## B46C13 [P1, no. 1]
diffusion Monte Carlo on cohesion (with LDA's fixed nodes) results
DMC cohesive energy: 6.50 eV/atom

## Sb2O3F4 [C2/c, no. 15]
diffusion Monte Carlo on cohesion (with LDA's fixed nodes) results
DMC cohesive energy: 3.93 eV/atom

## trizirconium tetranitride [C2/m, no. 12]
diffusion Monte Carlo on cohesion (with LDA's fixed nodes) results
DMC cohesive energy: 7.09 eV/atom

## tetragonal barium dicarbide [I4/mmm, no. 139]
diffusion Monte Carlo on cohesion (with LDA's fixed nodes) results
DMC cohesive energy: 5.79 eV/atom

## KLi4Ba3H11 [P212121]
diffusion Monte Carlo on cohesion (with LDA's fixed nodes) results
DMC cohesive energy: 2.60 eV/atom

## orthorhombic magnesium silicon nitride
diffusion Monte Carlo on cohesion (with LDA's fixed nodes) results
DMC cohesive energy: 5.36 eV/atom

## Al4(P2S6)3 [C2, no. 5]
diffusion Monte Carlo on cohesion (with LDA's fixed nodes) results
DMC cohesive energy: 3.73 eV/atom

## anhydrous magnesium sulfate [Cmcm, no. 63]
diffusion Monte Carlo on cohesion (with LDA's fixed nodes) results
DMC cohesive energy: 4.74 eV/atom
measured: MgSO4 (phase not stated): cohesive energy 2708.1 kJ/mol, or 4.6779 eV per atom (298.15 K, atomisation enthalpy at 298 K)

## BaMgO2 [P3121, no. 152]
diffusion Monte Carlo on cohesion (with LDA's fixed nodes) results
DMC cohesive energy: 5.02 eV/atom

## silicon(IV) selenide [Ibam, no. 72]
diffusion Monte Carlo on cohesion (with LDA's fixed nodes) results
DMC cohesive energy: 3.80 eV/atom
measured: SiSe2 (phase not stated): cohesive energy 3.61 eV per atom (heats of formation)

## rhombohedral tetraaluminium tricarbide
diffusion Monte Carlo on cohesion (with LDA's fixed nodes) results
DMC cohesive energy: 5.51 eV/atom

## magnesium metaborate [C2/c, no. 15]
diffusion Monte Carlo on cohesion (with LDA's fixed nodes) results
DMC cohesive energy: 6.34 eV/atom

## KScTe2 [R-3m, no. 166]
diffusion Monte Carlo on cohesion (with LDA's fixed nodes) results
DMC cohesive energy: 4.01 eV/atom

## Cs7(CN)Br6 [P1, no. 1]
diffusion Monte Carlo on cohesion (with LDA's fixed nodes) results
DMC cohesive energy: 3.46 eV/atom

## K2ScIO6 [Fm-3m, no. 225]
diffusion Monte Carlo on cohesion (with LDA's fixed nodes) results
DMC cohesive energy: 4.20 eV/atom

## anti-CdCl2-type dicesium oxide
diffusion Monte Carlo on cohesion (with LDA's fixed nodes) results
DMC cohesive energy: 2.52 eV/atom
measured: cohesive energy 2.58 eV per atom (heats of formation)

## Mg3B6C8 [P21/c, no. 14]
diffusion Monte Carlo on cohesion (with LDA's fixed nodes) results
DMC cohesive energy: 6.14 eV/atom

## scandium thiophosphate [P-1, no. 2]
diffusion Monte Carlo on cohesion (with LDA's fixed nodes) results
DMC cohesive energy: 4.18 eV/atom

## tetragonal barium carbodiimide
diffusion Monte Carlo on cohesion (with LDA's fixed nodes) results
DMC cohesive energy: 5.69 eV/atom

## diyttrium trisulfide [R-3c, no. 167]
diffusion Monte Carlo on cohesion (with LDA's fixed nodes) results
DMC cohesive energy: 5.87 eV/atom
measured: Y2S3 (P21/m): cohesive energy 5.91 eV per atom (heats of formation)

## cubic antimony sesquioxide
diffusion Monte Carlo on cohesion (with LDA's fixed nodes) results
DMC cohesive energy: 4.14 eV/atom
measured: Sb2O3 (phase not stated): cohesive energy 4.14 eV per atom (heats of formation)

## calcium diiodide [P42/mnm, no. 136]
diffusion Monte Carlo on cohesion (with LDA's fixed nodes) results
DMC cohesive energy: 3.39 eV/atom
measured: CaI2 (P-3m1): cohesive energy 227.5 kcal/mol (298 K)

## aluminum orthoarsenate [Cmmm, no. 65]
diffusion Monte Carlo on cohesion (with LDA's fixed nodes) results
DMC cohesive energy: 5.19 eV/atom

## Zr2P4O11F6 [P21/m, no. 11]
diffusion Monte Carlo on cohesion (with LDA's fixed nodes) results
DMC cohesive energy: 5.72 eV/atom

## sulfurous anhydride [Aea2, no. 41]
diffusion Monte Carlo on cohesion (with LDA's fixed nodes) results
DMC cohesive energy: 3.77 eV/atom

## chlorine(V) fluoride [Cmc21, no. 36]
diffusion Monte Carlo on cohesion (with LDA's fixed nodes) results
DMC cohesive energy: 1.31 eV/atom

## orthorhombic barium silicide
diffusion Monte Carlo on cohesion (with LDA's fixed nodes) results
DMC cohesive energy: 4.13 eV/atom

## Sb14B19N19Te14S7 [P3]
diffusion Monte Carlo on cohesion (with LDA's fixed nodes) results
DMC cohesive energy: 4.85 eV/atom

## cubic double perovskite Ba2CaMoO6
diffusion Monte Carlo on cohesion (with LDA's fixed nodes) results
DMC cohesive energy: 5.58 eV/atom